DFT results

We ran r2SCAN+rVV10 on an O atom (in C5H7O2; bonded to C, and to Zr of the surface) of reacted acetylacetone (enol) (split into C5H7O2 (on Zr) and H (on O)) on hydroxylated monoclinic ZrO2(001) surface (7.5 bridging OH/nm²) (adsorbate coverage of 0.93 per nm²) (remark: other products may be lower) and found that its length of the O–C bond is 1.28 Å, its bond length between adsorbate O and surface Zr is 2.13 Å and its height along the surface normal, measured from the adsorbate-free slab's topmost heavy atom is 0.9 Å.
When an O atom (bonded to C, and to Al of the surface) of intact adsorbed acetic acid on bare alpha-Al2O3 (1-102) (adsorbate coverage of 0.82 per nm²) is calculated with r2SCAN+rVV10 (remark: at best metastable, as a reacted form is lower), the length of the O–C bond is 1.29 Å, the bond length between adsorbate O and surface Al is 1.85 Å and the height along the surface normal, measured from the adsorbate-free slab's topmost heavy atom is 1.3 Å.
When an O atom (in C2H3O2; bonded to C, and to Al of the surface) of reacted acetic acid (split into C2H3O2 (on Al) and H (on O)) on OH-terminated AlN(0001) with H2O replacing OH on one in four of the top Al atoms (adsorbate coverage of 1.00 per nm²) is calculated with r2SCAN+rVV10 (remark: the slab has an unscreened polarization field; the surface is metastable, as it has a lower form; other products may be lower), the length of the O–C bond is 1.29 Å, the bond length between adsorbate O and surface Al is 1.77 Å and the height along the surface normal, measured from the adsorbate-free slab's topmost heavy atom is 0.0 Å.
When an O atom (in C5HF6O2; bonded to C, and to 2 Y of the surface) of reacted hexafluoroacetylacetone (enol) (split into C5HF6O2 (on Y) and H (on O)) on (111)-oriented bixbyite Y2O3 with a bare surface (adsorbate coverage of 0.52 per nm²) is calculated with r2SCAN+rVV10 (remark: other products may be lower), the length of the O–C bond is 1.26 Å, the shortest adsorbate–surface O–Y distance is 2.55 Å, the longest O–Y bond length to the surface is 2.71 Å and the height along the surface normal, measured from the adsorbate-free slab's topmost heavy atom is 0.6 Å.